Calculated properties

| compound | space group | method | heat of formation [eV atom⁻¹] |
|---|---|---|---|
| MgPbS₂ | I4̄2d, no. 122 | HSE06 hybrid DFT | -0.91 |